Formula & Symmetry & Theory & Formation energy [eV per atom] \\
\hline
BaCu2S2 & Pnma & DFT (r2SCAN) & -1.12 \\
As2 P1 Pd2 Sb1 & P2/c & DFT (r2SCAN) & -0.30 \\